a free-standing (111) film of 5 cation layers cut from monoclinic (P21/c) Hf0.5Zr0.5O2, Hf and Zr in alternate planes, with 6 H2O taken up on each face per 49 Å² cell; r²SCAN+rVV10 (remark: not checked against measurements; some molecules are loosely bound and turn easily; sensitive to the arrangement of H); average bond length d of OH with 2 cation neighbors on the higher-vacuum-level side 2.13 Å; average Bader charge q(OH) at sites with 2 nearest-neighbour cations on the face of higher vacuum level -0.69 e; mean Bader charge of H2O bound to no cations (at the face with the higher vacuum level) 0.00 e; average cation–H2O bond length for H2O coordinated to 1 cation on the higher-vacuum-level face 2.34 Å; mean Bader charge on H2O coordinated to 1 cation on the higher-vacuum-level side 0.00 e